Calculated properties

Calculations on francium gadolinium zinc selenide (FrGdZnSe3) (space group Cmcm) with r2SCAN+rVV10 yield a magnitude of the Gd spin magnetic moment with spin-orbit coupling of 6.95 μ_B.

With r2SCAN+rVV10, we obtain for Br6H8P2Re (space group Fm-3m) a magnitude of the Re spin magnetic moment with spin-orbit coupling of 1.93 μ_B.

With r2SCAN+rVV10, we obtain for BrCl3CuTl2 (space group Immm) a magnitude of the Cu spin magnetic moment with spin-orbit coupling of 0.53 μ_B.

Calculations on copper iodide (CuI3) (space group P-1) with r2SCAN+rVV10 yield a magnitude of the Cu spin magnetic moment with spin-orbit coupling of 0.20 μ_B.

With r²SCAN, we obtain for Hf3Mn2Zn (space group P4/mmm) a magnitude of the Mn spin magnetic moment with spin-orbit coupling of 3.01 μ_B and a total spin moment M_spin with spin–orbit coupling (SOC) of 3.65 μB per formula unit.

With r2SCAN+rVV10, we obtain for MoS4Ta2Te2 (space group P3m1) a magnitude of the Ta spin magnetic moment with spin-orbit coupling of 0.27 μ_B and a total spin moment M_spin with spin–orbit coupling (SOC) of 1.17 μB per formula unit.

Calculations on potassium yttrium plutonium sulfide (K3YPu2S6) (space group C2/m) with r2SCAN+rVV10 yield a magnitude of the Pu spin magnetic moment with spin-orbit coupling of 4.55 μ_B.

With r2SCAN+rVV10, we obtain for Rb2NaNp3S8 (space group Pc) a magnitude of the S spin magnetic moment with spin-orbit coupling of 0.10 μ_B and a total spin moment M_spin with spin–orbit coupling (SOC) of 7.64 μB per formula unit.

Calculations on EuGeHIr (space group P4/nmm) with r²SCAN yield a magnitude of the Eu spin magnetic moment with spin-orbit coupling of 6.47 μ_B and a total spin moment M_spin with spin–orbit coupling (SOC) of 6.77 μB per formula unit.

With r²SCAN, we obtain for Li2MnPaSe4 (space group I-4m2) a magnitude of the Mn spin magnetic moment with spin-orbit coupling of 4.38 μ_B and a magnitude of the Pa spin magnetic moment with spin-orbit coupling of 0.81 μ_B.

With r2SCAN+U, we obtain for BiCrNbO6 (space group Cmm2) a magnitude of the Cr spin magnetic moment with spin-orbit coupling of 2.40 μ_B.

With r2SCAN+U, we obtain for potassium barium plutonium oxide (KBaPuO4) (space group I4mm) a magnitude of the Pu spin magnetic moment with spin-orbit coupling of 2.50 μ_B.

With r2SCAN+U+rVV10, we obtain for thallium manganese bromide (Tl3MnBr5) (space group I4/mcm) a magnitude of the Mn spin magnetic moment with spin-orbit coupling of 4.40 μ_B.

With r²SCAN, we obtain for cesium rubidium protactinium oxide (CsRbPaO4) (space group I4mm) a magnitude of the O spin magnetic moment with spin-orbit coupling of 0.00 μ_B.

Calculations on CuIrAsO6 (space group C2/c) with r2SCAN+U yield a magnitude of the Cu spin magnetic moment with spin-orbit coupling of 0.73 μ_B and a magnitude of the Ir spin magnetic moment with spin-orbit coupling of 0.60 μ_B.

With r2SCAN+rVV10, we obtain for Rb2Bi2PaS6 (space group C2/m) a magnitude of the Pa spin magnetic moment with spin-orbit coupling of 0.81 μ_B and a total spin moment M_spin with spin–orbit coupling (SOC) of 0.90 μB per formula unit.